CeAg3F8 (space group R-3m) | DFT-r2SCAN | closest Ce–F contact distance 2.25 Å | closest Ag–F contact distance 2.29 Å
SnTlSe3 (space group P-1, triclinic) | r2SCAN+rVV10 | Se–Se nearest-neighbor distance 2.38 Å | closest Sn–Se contact distance 2.55 Å | closest Tl–Se contact distance 3.26 Å
C11H18Cl2N4OPdS (space group P-1, triclinic) | r2SCAN+rVV10 | closest H–C contact distance 1.08 Å | closest N–C contact distance 1.35 Å | closest O–S contact distance 1.51 Å | closest Pd–C contact distance 1.96 Å | closest Pd–Cl contact distance 2.38 Å
TiCuGeAs (space group P4/nmm) | DFT-r2SCAN | closest Cu–As contact distance 2.50 Å | Ge–Ge nearest-neighbor distance 2.55 Å | closest Ti–As contact distance 2.69 Å
Cu2ZrGe2 (space group I4/mmm, tetragonal) | DFT-r2SCAN | closest Cu–Ge contact distance 2.39 Å | closest Zr–Ge contact distance 2.95 Å
Sn4AuPd2 (space group C2/m, monoclinic) | DFT-r2SCAN | closest Pd–Sn contact distance 2.69 Å | closest Au–Sn contact distance 2.80 Å
DyPr2K3Te6 (space group C2/m, monoclinic) | r2SCAN+rVV10 | closest Dy–Te contact distance 3.10 Å | closest Pr–Te contact distance 3.20 Å | closest K–Te contact distance 3.47 Å
C13H18BF4NO2 (space group P21, monoclinic) | r2SCAN+rVV10 | closest H–N contact distance 1.02 Å | closest C–H contact distance 1.08 Å | closest C–O contact distance 1.21 Å | closest B–F contact distance 1.38 Å | C–C nearest-neighbor distance 1.39 Å
Fe2Co6Ca3Sr5O24 (space group P1, triclinic) | r2SCAN+U | closest Co–O contact distance 1.78 Å | closest Fe–O contact distance 1.84 Å | closest Ca–O contact distance 2.35 Å | closest Sr–O contact distance 2.45 Å
Hf2MgSc (space group P4mm, tetragonal) | DFT-r2SCAN | Hf–Hf nearest-neighbor distance 3.09 Å | Mg–Mg nearest-neighbor distance 3.17 Å | Sc–Sc nearest-neighbor distance 3.17 Å
LaYBi (space group Cmcm) | r2SCAN+rVV10 | closest Y–Bi contact distance 3.31 Å | closest La–Bi contact distance 3.39 Å
Cs6PbCl8 (space group R-3) | r2SCAN+rVV10 | closest Pb–Cl contact distance 2.90 Å | closest Cs–Cl contact distance 3.44 Å
Sn2MnCuTe5 (space group Cmc21, orthorhombic) | r2SCAN+rVV10 | closest Cu–Te contact distance 2.52 Å | closest Mn–Te contact distance 2.74 Å | closest Sn–Te contact distance 2.93 Å
Zr3S4 (space group P-1, triclinic) | DFT-r2SCAN | closest Zr–S contact distance 2.50 Å
ZnPt2Pd (space group P4/mmm, tetragonal) | DFT-r2SCAN | closest Pt–Zn contact distance 2.65 Å | Pd–Pd nearest-neighbor distance 2.78 Å
Ba2Au3Sn (space group Pmm2) | DFT-r2SCAN | closest Au–Sn contact distance 2.73 Å | Au–Au nearest-neighbor distance 2.87 Å | closest Ba–Au contact distance 3.44 Å
RbKNpO4 (space group I4mm) | DFT-r2SCAN | closest Np–O contact distance 1.90 Å | closest Rb–O contact distance 2.79 Å | closest K–O contact distance 2.88 Å
Sn3Ag2Ba (space group P6/mmm, hexagonal) | DFT-r2SCAN | closest Ag–Sn contact distance 2.95 Å | closest Ba–Ag contact distance 3.68 Å
GaIn2Au5 (space group P1, triclinic) | DFT-r2SCAN | closest Au–Ga contact distance 2.61 Å | closest Au–In contact distance 2.74 Å
Ga2ZnRuSr (space group P4/mmm, tetragonal) | DFT-r2SCAN | closest Ru–Ga contact distance 2.37 Å | closest Ru–Zn contact distance 2.44 Å | closest Sr–Zn contact distance 3.36 Å
CsCeO5As (space group C2/c, monoclinic) | DFT-r2SCAN | closest As–O contact distance 1.70 Å | closest Ce–O contact distance 2.10 Å | closest Cs–O contact distance 2.92 Å
CuPd8Ca3 (space group R3m, rhombohedral) | DFT-r2SCAN | Pd–Pd nearest-neighbor distance 2.64 Å | closest Pd–Cu contact distance 2.73 Å | closest Ca–Pd contact distance 2.99 Å
Ni14FeP (space group P4/mmm, tetragonal) | DFT-r2SCAN | closest Ni–P contact distance 2.43 Å | Ni–Ni nearest-neighbor distance 2.45 Å | closest Fe–Ni contact distance 2.46 Å
MgHoRbCl6 (space group P-31c, trigonal) | r2SCAN+rVV10 | closest Mg–Cl contact distance 2.51 Å | closest Ho–Cl contact distance 2.62 Å | closest Rb–Cl contact distance 3.24 Å
MnBiBa2Se5 (space group Cmc21, orthorhombic) | r2SCAN+rVV10 | closest Mn–Se contact distance 2.40 Å | closest Bi–Se contact distance 2.71 Å | closest Ba–Se contact distance 3.25 Å
In3ZnAu4Sr2 (space group P-4m2, tetragonal) | DFT-r2SCAN | closest Au–In contact distance 2.70 Å | closest Au–Zn contact distance 2.71 Å | closest Sr–Au contact distance 3.58 Å
Zr4Hf5Sc2 (space group C2/m, monoclinic) | DFT-r2SCAN | closest Sc–Hf contact distance 3.11 Å | closest Hf–Zr contact distance 3.13 Å | Zr–Zr nearest-neighbor distance 3.16 Å
InAgIrLa2 (space group P21/m, monoclinic) | DFT-r2SCAN | closest Ir–In contact distance 2.73 Å | closest La–Ir contact distance 2.88 Å | closest Ag–In contact distance 2.93 Å
Ir9Ta2Ti (space group P4/mmm, tetragonal) | DFT-r2SCAN | closest Ta–Ir contact distance 2.73 Å | Ir–Ir nearest-neighbor distance 2.74 Å | closest Ti–Ir contact distance 2.74 Å
Bi2GaSr (space group P4/nmm, tetragonal) | r2SCAN+rVV10 | closest Ga–Bi contact distance 2.90 Å | Bi–Bi nearest-neighbor distance 3.40 Å | closest Sr–Bi contact distance 3.50 Å
BiK3P2S8 (space group P212121, orthorhombic) | r2SCAN+rVV10 | closest P–S contact distance 1.99 Å | closest Bi–S contact distance 2.70 Å | closest K–S contact distance 3.05 Å
PuCd2K3O6 (space group C2/m, monoclinic) | DFT-r2SCAN | closest Pu–O contact distance 2.16 Å | closest Cd–O contact distance 2.35 Å | closest K–O contact distance 2.67 Å